DFT results

| Compound | Symmetry | System | Functional | Remark | Result |
|---|---|---|---|---|---|
| orthorhombic NbCo5 | Cmmm | spins ferromagnetic | MS-PBEl | - | net magnetic moment μ 1.05 μB per atom |
| Mo2Ir3Ni3 | P-6m2 | - | PET-OMat-S (machine-learned potential) | without LO-TO splitting | highest optical phonon frequency at Γ 235 1/cm |
| trigonal LiAcFeH6 | P3m1 | -1.5% uniaxial strain along [0001] | r²SCAN | doubtful | directionally averaged hole effective mass (harmonic mean) 7.247 m_0 |
| hexagonal MnFe6Ge6 | P6/mmm | - | SOGGA | - | net magnetic moment μ 1.11 μB per atom |
| hexagonal Nb4ZnC2As | P-6m2 | -1.5% biaxial strain in the (0001) plane | MACE-MPA-0 (machine-learned potential) | - | volume 14.6 Å³ per atom |
| triclinic AlGaSSe2 | P1 | - | r²SCAN | - | formation energy from the elements -0.88 eV atom⁻¹ |
| orthorhombic RuNi3Cu4 | Cmm2 | +1.12% shear strain between [010] and [100] | r²SCAN | - | N(E) within ~0.2 eV of E_F 0.923 states/eV per atom; spin polarization ratio near the Fermi energy -49.06 %; largest local magnetic moment (spin contribution) 1.046 μB |
| chalcopyrite CuAlSe2 | I-42d | +3% biaxial strain in the (100) plane, other dimensions held | HSE | - | conduction-band effective mass 0.16 m_0 |
| Cd6S2SeTe3 | P3m1 | -0.8% biaxial strain in the (10-10) plane | HSE | - | theoretical lowest direct bandgap 0.877 eV; total energy per atom referenced to zero strain 1.099 meV per atom; ⟨σ_∥⟩ (tension positive) -0.568 GPa |
| monoclinic ZrSnS2Se2 | Cm | - | r²SCAN-L | - | N(E) within ~0.2 eV of E_F 0.104 states/eV per atom |
| monoclinic InGaAl3O8 | Cm | - | WC | doubtful: it includes the strain energy of another functional's geometry | formation energy from the elements -2.31 eV atom⁻¹ |
| tetragonal CuPtPd4Au2 | I4/mmm | - | HSE | - | volume 15.2 Å³ per atom |
| orthorhombic Ba2Al2O5 | Immm | - | HSE | - | theoretical band gap 3.86 eV |
| orthorhombic SO2 | Aea2 | +2% uniaxial strain along [010] | HSE06+D3 | - | theoretical band gap 4.58 eV |
| rhombohedral GdTlS2 | R-3m | - | MACE-MPA-0 (machine-learned potential) | - | bulk elastic modulus 40 GPa |
| orthorhombic Sc3BiSe2 | Immm | - | PET-OMAD-S (machine-learned potential) | - | bulk elastic modulus 75 GPa |